Computed values

melt-quenched amorphous InGaZnO4 (quench rate 3 K/ps), O atom (bonded to 1 In and 2 Ga; 3.04 Å from the defect) at an O vacancy holding one H (charge +1; as H on metal; the missing O was bonded to 1 In, 1 Ga and 1 Zn; nearest metals In at 1.7 Å, Ga at 2.1 Å, Zn at 2.2 Å, Zn at 2.8 Å and Ga at 3.0 Å) | HSE06 on r²SCAN geometries (remark: such values missed their lab check; a learned potential made the glass) | C_Q(¹⁷O): 4.86 MHz